Q: What does r²SCAN give for V6ScGe6 [P6/mmm, hexagonal]?
A: The volume is 15 Å3/atom.

Q: What does r²SCAN+U give for FeMn2Ni2F10 [P42/mnm, tetragonal]?
A: The maximum local magnetic moment is 4.24 Bohr magnetons, the magnetization is 0.00 T and the energy advantage of parallel spin alignment over the best alternative arrangement is -24 meV per magnetic atom.